DFT results

DFT-PBEsol predicts that PbFe2SnO6 [R3] (-2.4% uniaxial strain along [0001]) has a mean transverse strain ε$_{trans}$ of 0.571 %. DFT-PBEsol gives GaAl$_{3}$O$_{6}$ (gallium aluminum oxide) [R$\bar{3}$] (uniaxial strain ε = -1.5% along [0001]) a mean transverse strain ε$_{trans}$ of 0.227 %. PBE+D3(BJ) gives BiSbTe$_{2}$ [P3m1] (uniaxial strain ε = -1.2% along [1$\bar{1}$00]) a mean transverse strain ε$_{trans}$ of 0.391 %. DFT-PBEsol predicts that AgAuSn intermetallic [I4/mmm] (uniaxial strain ε = -3% along [110]) has a mean transverse strain ε$_{trans}$ of 1.137 %.